DFT results

At the rigid-ion Morse (force field) level, MgZnO2 [R-3m] (+0.8% uniaxial strain along [0001]) shows a cell volume per atom of 9.3 Å3/atom.
According to DFT (r2SCAN), IrRhPt10 [C2/m] (+4.5% biaxial strain in the (001) plane) has a wavenumber of the lowest-lying optical phonon at the Brillouin zone centre (negative if imaginary) of 66.29 cm^-1.
According to SOGGA, trigonal ordered HgBe₂S₁.₅Se₁.₅ [P3m1, trigonal] has a second-order elastic constant C13 of 47.39 GPa, a second-order elastic constant C33 of 171.2 GPa, a second-order elastic constant C44 of 32.19 GPa, a ν (Hill average) of 0.294, a speed of sound (longitudinal, polycrystalline) of 4.584 km s⁻¹ and a polycrystalline transverse sound velocity of 2.474 km s⁻¹.
At the DFT (LDA) level, monoclinic ordered In₀.₆₂₅Al₀.₁₂₅Ga₀.₂₅N [Cm, monoclinic] (remark: doubtful: it includes the strain energy of another functional's geometry) shows a formation energy referenced to the Cm phases of In₅Al₃N₈ and In₅Ga₃N₈ of 1.584 meV atom⁻¹.